First-principles data

formula; symmetry; case; functional; remark; result; measured
Nb7Pt; I4/mmm; -; hybrid DFT (HSE06); -; "density of states N(E) averaged over approximately EF ± 0.2 eV 0.561 states/eV per atom; GH 73.59 GPa; Hill Young's modulus EH 197.0 GPa; c11 289.4 GPa; c12 178.3 GPa; c13 142.7 GPa"; -
Ta2WN3; Cm; -; r2SCAN+SOC; -; density of states N(E) averaged over approximately EF ± 0.2 eV 0.300 states/eV per atom; -
Tl3GaO4Cl4; Fmm2; -; rVV10; -; "direction-averaged hole mass mh (harmonic mean) 1.723 m_e; GH 16.68 GPa; Hill Young's modulus EH 42.68 GPa; highest phonon frequency at q = 0 for the cell used in the calculation 577.7 cm⁻¹; formation energy referenced to the Pmmn phases of TlOCl and GaOCl 22.87 meV atom⁻¹; isotropic Poisson ratio (VRH) 0.280"; -
Cs2Hg3Zr2S8; P-1; -; r2SCAN+rVV10; -; computed VBM–CBM gap 2.42 eV; -
SrZrAu2; P4/mmm; -; hybrid DFT (HSE06); -; computed VBM–CBM gap 0.00 eV; -
MgZrN2; R-3m; +1% biaxial strain in the (0001) plane; GW (G0W0@r2SCAN); -; computed VBM–CBM gap 1.90 eV; -
Ba2GaSbO6; Fm-3m; -; PET-OMAD-S (machine-learned potential); -; "GH 87.66 GPa; Hill Young's modulus EH 219.0 GPa; c11 228.5 GPa; c12 104.0 GPa; c44 110.3 GPa; isotropic Poisson ratio (VRH) 0.249"; -
CsAcTe2; P6_3/mmc; -; DD-PBE0; -; computed VBM–CBM gap 3.03 eV; -
Mn3V2O8; P-1; on the lattice of Zn3V2O8; DFT (r2SCAN); -; computed VBM–CBM gap 0.53 eV; -
InLaPt2Al2; P-3m1; -; hybrid DFT (HSE06); without LO-TO splitting; highest Γ-point phonon frequency 309 cm⁻¹; -
Ca4Zn; I4/mmm; -; AM05; without LO-TO splitting; highest Γ-point phonon frequency 195 cm⁻¹; -
HfZr4WN6; P3m1; -; DFT-PBEsol; -; ΔEf -1.56 eV atom⁻¹; -
NaGaGeSe2S2; C2; -; DFT (r2SCAN); -; average electron effective mass 0.43 m_e; -
HfNbGe2; R-3m; -; DFT (r2SCAN); -; ΔEf -0.42 eV atom⁻¹; -
scheelite-type lutetium orthovanadate; I4_1/a; -; DD-r2SCANH; -; computed VBM–CBM gap 4.83 eV; LuVO4 (I41/amd): band gap 3.8 eV (single crystal)
Pd3In; Pm-3m; under uniaxial strain of +2% in the [001] direction; DFT-PBEsol; -; average volume per atom 15.7 Å³ per atom; -